DFT results

Compound	Space group	Case	Method	Result
SrNi₂As₂	I4/mmm	(100)-plane biaxial strain: +3%, cell clamped out of plane	PBEsol+DMFT	maximum dynamically screened moment of a d shell in the paramagnetic state 0.067 μB; largest equal-time local magnetic moment of any d shell 0.979 μB; quasiparticle mass renormalisation 1.273
TlCdRhCl₆	P312	-1% isotropic strain within the (101̄0) plane	PBEsol+DMFT	maximum dynamically screened moment of a d shell in the paramagnetic state 0.052 μB; largest equal-time local magnetic moment of any d shell 1.093 μB
LaRh₂B₂O	I4/mmm	+1.5% shear, axes [110] and [001]	PBEsol+DMFT	maximum dynamically screened moment of a d shell in the paramagnetic state 0.000 μB; largest equal-time local magnetic moment of any d shell 1.242 μB; quasiparticle mass renormalisation 1.026
LuCo₄Au	F4̄3m	-	PBEsol+DMFT	maximum dynamically screened moment of a d shell in the paramagnetic state 0.879 μB; largest equal-time local magnetic moment of any d shell 1.610 μB; quasiparticle mass renormalisation 2.615
Cs₂NaRhCl₆	Fm3̄m	-	PBEsol+DMFT	maximum dynamically screened moment of a d shell in the paramagnetic state 0.000 μB; largest equal-time local magnetic moment of any d shell 1.078 μB
Cs₂CaMnBr₆	P3̄m1	-	PBEsol+DMFT	maximum dynamically screened moment of a d shell in the paramagnetic state 4.870 μB; largest equal-time local magnetic moment of any d shell 4.883 μB
NbRh₂Al₃	P4/mmm	-	PBEsol+DMFT	maximum dynamically screened moment of a d shell in the paramagnetic state 0.089 μB; largest equal-time local magnetic moment of any d shell 1.711 μB; quasiparticle mass renormalisation 1.088
TiRh₄Zn₂Mg	P4/mmm	-	PBEsol+DMFT	maximum dynamically screened moment of a d shell in the paramagnetic state 0.071 μB; largest equal-time local magnetic moment of any d shell 1.535 μB; quasiparticle mass renormalisation 1.116
delafossite PdCoO₂	R3̄m	-	PBEsol+DMFT	maximum dynamically screened moment of a d shell in the paramagnetic state 0.061 μB; largest equal-time local magnetic moment of any d shell 1.031 μB; quasiparticle mass renormalisation 1.220
CaTi2Pt3	P4/mmm	-	PBEsol+DMFT	maximum dynamically screened moment of a d shell in the paramagnetic state 0.208 μB; largest equal-time local magnetic moment of any d shell 1.581 μB; quasiparticle mass renormalisation 1.141
TiRhAs	P-62m	-	PBEsol+DMFT	maximum dynamically screened moment of a d shell in the paramagnetic state 0.101 μB; largest equal-time local magnetic moment of any d shell 1.617 μB; quasiparticle mass renormalisation 1.173
Li2NiO2	P-3m1	-	PBEsol+DMFT	maximum dynamically screened moment of a d shell in the paramagnetic state 1.889 μB; largest equal-time local magnetic moment of any d shell 1.917 μB
rhombohedral Ni₃C	-	-	PBEsol+DMFT	maximum dynamically screened moment of a d shell in the paramagnetic state 0.058 μB; largest equal-time local magnetic moment of any d shell 1.050 μB; quasiparticle mass renormalisation 1.349
Mo3WO6	R3	-	PBEsol+DMFT	maximum dynamically screened moment of a d shell in the paramagnetic state 0.020 μB; largest equal-time local magnetic moment of any d shell 1.628 μB; quasiparticle mass renormalisation 1.101
Mn3ZnC	Pm-3m	+2.4% biaxial strain in the (110) plane	PBEsol+DMFT	maximum dynamically screened moment of a d shell in the paramagnetic state 2.992 μB; largest equal-time local magnetic moment of any d shell 3.281 μB
PtPd2Cd	Cmmm	-	PBEsol+DMFT	maximum dynamically screened moment of a d shell in the paramagnetic state 0.043 μB; largest equal-time local magnetic moment of any d shell 0.629 μB; quasiparticle mass renormalisation 1.035
In2Sc2Ni	Fmmm	-	PBEsol+DMFT	maximum dynamically screened moment of a d shell in the paramagnetic state 0.046 μB; largest equal-time local magnetic moment of any d shell 1.023 μB; quasiparticle mass renormalisation 1.052
Cu2Ga2S5	P-3m1	-	PBEsol+DMFT	maximum dynamically screened moment of a d shell in the paramagnetic state 0.024 μB; largest equal-time local magnetic moment of any d shell 0.380 μB; quasiparticle mass renormalisation 1.004
NiAs-type NbS	P6₃/mmc	+1.5% isotropic strain within the (101̄0) plane	PBEsol+DMFT	maximum dynamically screened moment of a d shell in the paramagnetic state 0.131 μB; largest equal-time local magnetic moment of any d shell 1.696 μB; quasiparticle mass renormalisation 1.128
MnPb₂	I4/mcm	+3% shear, axes [110] and [001]	PBEsol+DMFT	maximum dynamically screened moment of a d shell in the paramagnetic state 3.617 μB; largest equal-time local magnetic moment of any d shell 3.736 μB
TiTaIr₂	Pm	-	PBEsol+DMFT	maximum dynamically screened moment of a d shell in the paramagnetic state 0.100 μB; largest equal-time local magnetic moment of any d shell 1.552 μB; quasiparticle mass renormalisation 1.056
LaNiPdAs₂	I4̄m2	+1.5% isotropic strain within the (110) plane	PBEsol+DMFT	maximum dynamically screened moment of a d shell in the paramagnetic state 0.062 μB; largest equal-time local magnetic moment of any d shell 0.974 μB; quasiparticle mass renormalisation 1.190
TiIrBi	F4̄3m	-	PBEsol+DMFT	maximum dynamically screened moment of a d shell in the paramagnetic state 0.000 μB; largest equal-time local magnetic moment of any d shell 1.576 μB
Nb₃VC₂N₂	R3̄m	-	PBEsol+DMFT	maximum dynamically screened moment of a d shell in the paramagnetic state 1.225 μB; largest equal-time local magnetic moment of any d shell 2.062 μB; quasiparticle mass renormalisation 1.994
Mg₂RuSn	P6₃/mmc	-	PBEsol+DMFT	maximum dynamically screened moment of a d shell in the paramagnetic state 0.096 μB; largest equal-time local magnetic moment of any d shell 1.349 μB; quasiparticle mass renormalisation 1.111
TaNiP	P6̄m2	-	PBEsol+DMFT	maximum dynamically screened moment of a d shell in the paramagnetic state 0.020 μB; largest equal-time local magnetic moment of any d shell 0.982 μB; quasiparticle mass renormalisation 1.054
AuCoP	F4̄3m	-	PBEsol+DMFT	maximum dynamically screened moment of a d shell in the paramagnetic state 0.852 μB; largest equal-time local magnetic moment of any d shell 1.577 μB; quasiparticle mass renormalisation 2.496
antiperovskite Mn₃InN	Pm3̄m	-	PBEsol+DMFT	maximum dynamically screened moment of a d shell in the paramagnetic state 3.169 μB; largest equal-time local magnetic moment of any d shell 3.419 μB
YHfTiIr₂	F222	-	PBEsol+DMFT	maximum dynamically screened moment of a d shell in the paramagnetic state 0.149 μB; largest equal-time local magnetic moment of any d shell 1.579 μB; quasiparticle mass renormalisation 1.054
CoAsS₄	C2/m	-	PBEsol+DMFT	maximum dynamically screened moment of a d shell in the paramagnetic state 0.000 μB; largest equal-time local magnetic moment of any d shell 1.314 μB
ZrNi₂Si₂	I4/mmm	-2.25% isotropic strain within the (110) plane	PBEsol+DMFT	maximum dynamically screened moment of a d shell in the paramagnetic state 0.051 μB; largest equal-time local magnetic moment of any d shell 0.961 μB; quasiparticle mass renormalisation 1.128
Ta₃Pd₂	I4/mmm	-2% isotropic strain within the (001) plane	PBEsol+DMFT	maximum dynamically screened moment of a d shell in the paramagnetic state 0.013 μB; largest equal-time local magnetic moment of any d shell 0.803 μB; quasiparticle mass renormalisation 1.007